DFT results

compound & symmetry & system & theory & remark & result \\
\hline
tetragonal InAu₂Y₃ & No. 123 & +2% biaxial strain in the (100) plane & MS-B86bl & - & electronic density of states near the Fermi level (within about 0.2 eV) 0.600 states/eV per atom; energy relative to the unstrained structure 6.426 meV/atom; mean in-plane stress σ_∥ (positive = tensile) 2.088 GPa \\
monoclinic Sn₂Pd₂Ba & No. 12 & +2.4% uniaxial strain along [100], other dimensions held & r²SCAN+SOC & - & electronic density of states near the Fermi level (within about 0.2 eV) 0.517 states/eV per atom \\
monoclinic PbThCs₂S₄ & No. 10 & - & GGA-PBEsol & - & E_form -1.43 eV per atom \\
orthorhombic Co₂NiFe₃ & No. 65 & - & HSE & doubtful: the cell isn't fully relaxed & electronic density of states near the Fermi level (within about 0.2 eV) 0.250 states/eV per atom; spin polarization near E_F -17.09 %; largest single-site spin moment (m_max) 3.407 μ_B \\
Zr8Pd & I4/mmm & - & HSE & - & E_form -0.04 eV per atom \\
tetragonal Au₂Nb₂Ta₃Hf & No. 107 & - & PET-OMat-S (machine-learned potential) & - & E_form -0.12 eV per atom \\
ZrTiTa2Mo6 & Amm2 & - & r²SCAN & - & electronic density of states near the Fermi level (within about 0.4 eV) 0.828 states/eV per atom; mixing enthalpy with respect to Fmm2 TiTaMo₃ and Fmm2 ZrTaMo₃ 3.997 meV/atom \\
B3N2P & I-4m2 & at 10 GPa & DD-RSH-CAM & - & calculated E_g 2.25 eV \\